DFT results

With DFT-PBE, we obtain for tetragonal SrCaCo2O4 (I4/mmm, tetragonal) (biaxially strained by +1.5% in the (110) plane) a strain normal to the (110) plane of -1.065 %.